First-principles data

D022 VAl₃ by PBE => volume 14.8 Å³ per atom